When the (011) facet of sodium iridium oxide (NaIrO3) [Cmcm, orthorhombic] is calculated with DFT-r2SCAN, the surface energy σ is 0.90 J/m2.
When La5Te5S2 (101) [C2/m, monoclinic] is calculated with r2SCAN+rVV10, the surface energy σ is 0.57 J/m2.
When the (10-10) facet of Y3Pd2In3 intermetallic [P-62m, hexagonal] is calculated with DFT-r2SCAN, the surface energy σ is 1.16 J/m2.
When the (111) facet of Ba3Sn5 intermetallic [Cmcm, orthorhombic] is calculated with DFT-r2SCAN, the surface energy σ is 0.47 J/m2.
When the (112) facet of Fe7Ga intermetallic [I4/mmm, tetragonal] is calculated with DFT-r2SCAN, the surface energy σ is 2.32 J/m2.
When the (010) facet of samarium thallium telluride (Sm2TlTe) [Cmcm, orthorhombic] is calculated with DFT-r2SCAN, the surface energy σ is 0.42 J/m2.
We ran DFT-r2SCAN on the (11-20) surface of CaTa2N3 [P63/mcm] and found that its surface energy σ is 1.85 J/m2.
When the (111) surface of fcc Y [Fm-3m] is calculated with DFT-r2SCAN, the surface energy σ is 1.03 J/m2.
We ran r2SCAN+U on the (210) facet of nickel niobium oxide (NiNb2O6) [P4_2/mnm, tetragonal] and found that its surface energy σ is 1.23 J/m2.
We ran DFT-r2SCAN on the (211) surface of Heusler Pd2ZrAl [Fm-3m] and found that its surface energy σ is 1.75 J/m2.
We ran DFT-r2SCAN on the (210) facet of PrAu2In4 intermetallic [Pnma, orthorhombic] (remark: perhaps lowered by a distortion) and found that its surface energy σ is 0.86 J/m2.
We ran r2SCAN+rVV10 on Zn2Sn2SbAs3 (110) [C2, monoclinic] (remark: may be polar) and found that its surface energy σ is 0.81 J/m2.
We ran r2SCAN+D4 on the (0001) surface of CuSbS3 [R-3] and found that its surface energy σ is 0.16 J/m2.
When Ba2CdTeO6 (0001) [R-3, rhombohedral] is calculated with DFT-r2SCAN, the surface energy σ is 1.08 J/m2.
We ran DFT-r2SCAN on PbSiO4 (100) [I-4, tetragonal] and found that its surface energy σ is 0.63 J/m2.
We ran r2SCAN+rVV10 on the (111) facet of TiZnAl2 intermetallic [P4/mmm, tetragonal] and found that its surface energy σ is 1.84 J/m2.
We ran DFT-r2SCAN on the (100) facet of neodymium rhodium germanide (NdRhGe3) [I4mm, tetragonal] and found that its surface energy σ is 1.00 J/m2.
We ran DFT-r2SCAN on the (130) surface of YAlGeO5 [Pbam] and found that its surface energy σ is 1.57 J/m2.
We ran DFT-r2SCAN on the (041) surface of SrIrIn2 [Cmcm] and found that its surface energy σ is 0.88 J/m2.
When AgGe3Te4 (111) [Pm, monoclinic] is calculated with r2SCAN+rVV10, the surface energy σ is 0.43 J/m2.
When the (107) facet of Mg3Ag2 intermetallic [I4/mmm, tetragonal] is calculated with DFT-r2SCAN, the surface energy σ is 0.90 J/m2.
When the (010) facet of Fe5Pt intermetallic [Cmmm, orthorhombic] is calculated with DFT-r2SCAN, the surface energy σ is 2.55 J/m2.
When the (101) facet of Ta5W11 intermetallic [Pm, monoclinic] is calculated with DFT-r2SCAN, the surface energy σ is 3.29 J/m2.
When the (102) facet of Tb2Mg intermetallic [I4/mmm, tetragonal] is calculated with DFT-r2SCAN, the surface energy σ is 0.99 J/m2.
When the (001) facet of niobium nickel silicide (Nb2NiSi2) [C2/m, monoclinic] (spin-unpolarized) is calculated with DFT-r2SCAN, the surface energy σ is 2.39 J/m2.
When the (-321) facet of lead bismuth vanadium oxide (PbBiVO5) [P-1, triclinic] is calculated with DFT-r2SCAN, the surface energy σ is 0.33 J/m2.
When the (100) surface of Cr3BO6 [Pnma] is calculated with DFT-r2SCAN, the surface energy σ is 1.82 J/m2.
We ran r2SCAN+rVV10 on MgSb4Se7 (201) [C2/m, monoclinic] and found that its surface energy σ is 0.36 J/m2.
When the (121) surface of Hf8Ni4N [Imma] (no spin) is calculated with DFT-r2SCAN, the surface energy σ is 2.24 J/m2.
When stannite Cu2CdSiTe4 (001) [I-42m, tetragonal] is calculated with DFT-r2SCAN, the surface energy σ is 0.31 J/m2.
We ran DFT-r2SCAN on the (101) surface of Ba2Ag3InSn4 [P-4m2] and found that its surface energy σ is 0.68 J/m2.
When the (102) facet of barium magnesium telluride (BaMgTe2) [Pnma, orthorhombic] is calculated with r2SCAN+rVV10, the surface energy σ is 0.49 J/m2.